According to DD-r2SCAN, an aluminum interstitial in sapphire (Al2O3) (total spin moment of 0 μB in the +1 charge state and 1 μB in the 0 charge state, with a metastable structure in the +1 charge state) has an E(+1/0) - E_VBM of 8.12 eV and an E_CBM - E(+1/0) of 2.02 eV. At the r²SCAN level, an O atom (bonded to 4 Ga; 2.84 Å from the defect) at an O vacancy (charge +2; the missing O was bonded to 3 Ga; nearest metals Ga at 1.7 Å, Ga at 2.4 Å, Ga at 2.7 Å, Ga at 2.9 Å and Ga at 3.2 Å) in amorphous gallium zinc oxide with an atomic Ga:Zn ratio of 5:1 (remark: such values missed their lab check; a learned potential made the glass) shows a ¹⁷O quadrupole coupling constant (C_Q) of 2.49 MHz and a η_Q of 0.79. According to ωB97M-V//ωB97X-D3(BJ), the homogeneous gas reaction W(CH3)6 + CH3 → W(CH2)(CH3)5 + CH4 (abstraction route) (remark: this method missed its lab check on activation energies) has an activation enthalpy ΔH‡ at 298 K for the doublet pathway from isolated reactants of 34.0 kJ mol⁻¹. At the r²SCAN level, the (100) surface of AlSb [F-43m] (18.5 Å slab, relaxed in the 1×1 cell, cut between atomic planes 1.54 Å apart, with Al outermost on one side and Sb on the other, on the side cut with Al outermost, for the outermost Sb atom) (remark: the clean faces are a reconstruction, which may need heat to form; may depend on the slab's thickness) shows a z − z_bulk (z along the outward surface normal) of 0.23 Å, an in-plane displacement from the bulk position of 0.04 Å, a Bader charge of -1.25 e and a nearest Sb–Al separation of 2.74 Å. According to rev-vdW-DF2, the band of the antisymmetric Hf-Cl stretch of Cl bonded to Hf and Rh (one mode per cell) at the reacting site after the step HfCl4 → HfCl3* + Cl* on clean Rh(111) (A_cell = 1.0 nm²) (remark: such values missed their lab check in r2SCAN+rVV10; the product may have lower forms) has a band position (harmonic approximation) of 314 cm⁻¹. According to r2SCAN+rVV10, the reaction La-O + HBr → La-Br + H-O of one molecule with one La-O bond in amorphous LaAlO3 (at one 2.32 Å bond picked for a low product, with the attacked La bonded to 6 O, and the leaving O to 4 La at angles of 108°, 112° and 126° to the bond, in the product) (remark: a learned potential made the glass; other bonds change too; the molecule falls apart with no barrier; the attacked bond doesn't fully break) has a Bader charge on the attacked La atom of 2.16 e, a Bader charge of the leaving oxygen of -1.39 e, a partial charge (Bader) on the molecule's Br of -0.70 e and a Bader charge of the transferred hydrogen of 0.62 e. According to r2SCAN+rVV10 with HSE06 band edges, a phosphorus-on-sulfur substitution in Ge4Se3S [P-1, triclinic] (ordered phase of the alloy) (remark: this method missed its lab check) has a maximum stable charge state of 0.00 e and a lowest stable defect charge state of -1 e. According to rev-vdW-DF2, CHOH on the hfac-covered Ir(211) surface (1.6 hfac nm⁻²) (1.82 nm² cell, hfac: hexafluoroacetylacetonate) (remark: this method missed its lab check on clean surfaces) has a formation energy referenced to gas-phase CH4, H2O and H2 of 0.39 eV. At the r²SCAN level, boron diffusing interstitially in TiAlN2 [I4_1/amd, tetragonal] (on the way B takes a site of N and pushes that atom out, at the highest saddle for diffusion within the (001) plane, B next to 1 N) (remark: rough, from a coarse k-mesh) shows a defect relaxation volume of 12.9 Å³. According to GGA-PBEsol, Be-Sn co-doped wurtzite AlN with 4.17% Be and 4.17% Sn on the cation sites (σ = 0, Al44Be2Sn2N48 SQS (one configuration), lowest path found for P reversal of 48 f.u., no constraint on the path) (remark: not checked against measurements) has an energy barrier for polarization reversal of 88.2 meV per formula unit. At the transition-state theory on RPBE//r2SCAN+rVV10 level, the reaction AlCl3 → AlCl2* + Cl* (dissociative adsorption) on clean Pt(111) (lateral cell area of 1.07 nm²) (remark: r2SCAN+rVV10 missed its lab check on barriers; its electronic state is in doubt) shows a log10 of the rate constant in s⁻¹ from the adsorbed state at 100 °C of 7.7, a log10 of the rate constant in s⁻¹ from the adsorbed state at 200 °C of 8.8, a log10 of the rate constant in s⁻¹ from the adsorbed state at 300 °C of 9.5 and a log10 of the rate constant in s⁻¹ from the adsorbed state at 400 °C of 10.0. According to transition-state theory on rev-vdW-DF2//r2SCAN+rVV10, the reaction CH3(g) + H* → CH4(g) (abstraction by a radical) at a surface Si atom on Si(111) surface covered with adsorbed hydrogen (lateral cell area of 1.15 nm²) (remark: r2SCAN+rVV10 missed its lab check on barriers) has a lg(r/s⁻¹) per free surface site, gas → TS, 1 Torr, 400 °C of 4.6, a lg(r/s⁻¹) per free surface site, gas → TS, 1 Torr, 600 °C of 4.6, a lg(r/s⁻¹) per free surface site, gas → TS, 1 Torr, 800 °C of 4.6 and a lg(r/s⁻¹) per free surface site, gas → TS, 1 Torr, 1000 °C of 4.6. According to r2SCAN+rVV10//rev-vdW-DF2, Si3H8* ⟶ SiH3SiHSiH3* + H* on a 5.1 nm⁻² F-precovered, Si-terminated PtSi(011) surface (b < a < c) (lateral cell area: 1.58 nm²) (remark: the same calculation in rev-vdW-DF2 missed its lab check on clean surfaces' barriers) has a reverse reaction barrier with respect to separately adsorbed products of 0.44 eV. At the PBEsol on r2SCAN geometries level, Ru on Si's site in TiSi [Pnma] (rich limits set by the pure elements or spontaneous vacancies, ignoring other compounds) (remark: not checked against measurements) shows a solution energy of Ru under Ti-rich conditions, relative to bulk Ru of 0.12 eV and a solution energy of Ru under Si-rich conditions, relative to bulk Ru of 1.82 eV. At the r2SCAN+rVV10 on rev-vdW-DF2 geometries level, an ordered monolayer of the carboxylic acid C9H18O2 (R-COOH → RCOO* + H*, R = octyl, H* on a surface anion) on pristine (10-10) face of GaN (4.06 molecules per square nanometre, with 2 in the computational cell) (remark: this kind of calculation missed its lab check; such changes were mostly too negative) shows a coating-induced vacuum level shift without band bending of -0.83 eV. At the r²SCAN level, P63mc GaN containing 2.7×10²¹ cm⁻³ of Sn_N substitutional defects (6.25% of N sites) (neutral dopants on a regular lattice, r2SCAN cell of the dopant-free crystal, SOC off) (remark: not checked against measurements) shows a calculated second-lowest majority-spin impurity band in the forbidden gap, mean energy relative to the valence band edge of 1.61 eV, a calculated bottom of the second-lowest majority-spin impurity band in the gap above the valence band edge of 1.36 eV, a calculated top of the second-lowest in-gap impurity band (majority spin) vs. VBM of 2.87 eV, a filling fraction of the second-lowest in-gap impurity band in the majority-spin channel of 98 %, a fraction of the second-lowest majority-spin impurity band in the gap localized on Sn of 34 % and a share of the second-lowest majority-spin intragap impurity band carried by the host atoms adjacent to the Sn dopant of 24 %.